{"compound": "4H-SiC", "space_group": "P63mc", "system": "Mg on Si's site next to Si on C's site, on the hexagonal site of Si and the quasi-cubic site of C, net spin 1 μB at charge +1 and 0 μB at charge 0, in a metastable form at charge 0", "method": "HSE", "remark": "it has rearranged away from the named sites; one charge is never the lowest (negative U)", "offset ΔQ of the potential energy curve minima for charge states +1 and 0 [amu^½ Å]": 3.15, "peak atomic displacement for the +1/0 charge-state pair [Å]": 0.43}
{"compound": "alpha-Al2O3", "system": "hafnium–hydrogen defect pair (Hf_Al–H_i), total spin moment of 1 μB in the -1 charge state and 0 μB in the -2 charge state, with a metastable structure in the -1 charge state", "method": "HISS", "offset ΔQ of the potential energy curve minima for charge states -1 and -2 [amu^½ Å]": 4.34, "peak atomic displacement for the -1/-2 charge-state pair [Å]": 0.66}
{"compound": "wurtzite GaN", "system": "zinc–vacancy defect pair (Zn_Ga–Vac_Ga), spin-polarized, total moment 3 μB at charge state -1 and 2 μB at charge state -2", "method": "r²SCAN", "remark": "the spin is unsure; the pair isn't bound at some charges", "offset ΔQ of the potential energy curve minima for charge states -1 and -2 [amu^½ Å]": 1.26, "peak atomic displacement for the -1/-2 charge-state pair [Å]": 0.07}